According to GGA-PBEsol, NbNiB4 [Cmmm] has a softest optical mode frequency at q = 0 (negative if unstable) of 63.05 1/cm, a λe-ph of 0.893 and an electron mean free path at room temperature of 2.351 nm.
At the PET-MAD-S 1.6 (machine-learned potential) level, Ru2GaP [P4/mmm, no. 123] (remark: without LO-TO splitting) shows a highest phonon wavenumber at q = 0 (without LO–TO splitting) of 385 1/cm.
According to r2SCAN meta-GGA, Sr2NbSnO6 [I4/m] has a density of 5.879 g/cm3, a ⟨dNN⟩ of 2.138 Å, a lattice parameter a of 5.727 Å, a c of 8.318 Å and an average of the 6 shortest interatomic distances from the Nb site of 2.014 Å.
According to GGA-PBEsol, Cd3MgS2Se2 [P3m1, no. 156] has an elastic tensor component C13 of 40.01 GPa, an elastic tensor component C33 of 85.08 GPa, an elastic tensor component C44 of 13.44 GPa, a νH of 0.369, a longitudinal wave speed cL in a polycrystal of 4.026 km s⁻¹ and an aggregate shear-wave velocity VS of 1.835 km s⁻¹.
At the DD-r2SCANH level, AlB3N4 [P-4m2, no. 115] (at 6 GPa) shows a computed Eg^dir of 5.667 eV.
At the MACE-MPA-0 (machine-learned potential) level, calcium metaniobate (CaNb2O6) [C2/m, no. 12] shows a softest optical mode frequency at q = 0 (negative if unstable) of 123.8 1/cm.
According to GGA-PBEsol, Ba2SrZnS4 [Cmmm, no. 65] (remark: doubtful) has a hole eff. mass (directional harmonic avg.) of 0.488 m0.
According to r2SCAN meta-GGA, MoPdNi4 [F-43m, no. 216] has an atomic volume of 11.8 Å³ per atom.
At the GGA-PBEsol level, Cd3HgS3Se [Amm2, no. 38] shows a bulk modulus B of 58 GPa.
At the rVV10 level, Pt2SSe2Te [P3m1] (remark: without LO-TO splitting) shows a highest phonon wavenumber at q = 0 (without LO–TO splitting) of 279 1/cm.
According to HSE06 hybrid DFT, MgCd3Te4 [P-43m] has a computed electronic band gap of 1.94 eV.
At the HSE06 hybrid DFT level, AgPN2 [I-42d, no. 122] (at 12 GPa) shows a computed electronic band gap of 3.65 eV.
At the PET-OMAD-S (machine-learned potential) level, CdZn2SSe2 [Cm, no. 8] (+2% uniaxial strain along [100]) shows an atomic volume of 23.2 Å³ per atom.
At the r2SCAN meta-GGA level, TaWIr10 [C2/m] shows a softest optical mode frequency at q = 0 (negative if unstable) of 91.58 1/cm.
According to RPA@r2SCAN, NbRu [Pmmn, no. 59] (remark: doubtful: it includes the strain energy of another functional's geometry) has a formation energy from the elements of 0.08 eV/atom.
At the HSE12s level, MoRuIrO6 [P3m1, no. 156] (+1% biaxial strain in the (0001) plane, other dimensions held) shows a net magnetic moment μ of 0.16 μB per atom.
According to r2SCAN+SOC, InAl3AsSb3 [P3m1] has an atomic volume of 29.1 Å³ per atom.
At the G0W0+BSE level, InHCl [I4/mmm, no. 139] (at 6 GPa) shows an Eb^exc of the direct-exciton ground state of 0.432 eV and a n at 589 nm including e–h interaction of 2.673.
At the AM05 level, TiAu4Zn3 [P4/mmm, no. 123] shows an atomic volume of 15.6 Å³ per atom.
At the PET-MAD-S 1.6 (machine-learned potential) level, Sr2AlVO6 [Fm-3m, no. 225] shows an atomic volume of 10.9 Å³ per atom.
According to r2SCAN+SOC, PbS2 [I4/mcm] (+2.4% uniaxial strain along [100]) has an energy relative to the unstrained structure of 1.378 meV per atom and a uniaxial stress (+ tensile, − compressive) of 0.782 GPa.
At the r2SCAN meta-GGA level, BePbN2 [I-42d, no. 122] shows a hole eff. mass (directional harmonic avg.) of 0.220 m0.
According to rVV10, GaIn2SbTe6 [Pm, no. 6] has a formation energy from the elements of -0.17 eV/atom.
At the HSE06 hybrid DFT level, 2H-molybdenum ditelluride [P6_3/mmc, no. 194] (-1.5% uniaxial strain along [0001], other dimensions held) shows a computed electronic band gap of 1.11 eV. Measurements on unstrained MoTe2 (2H, P63/mmc) find a band gap of 1.0 eV.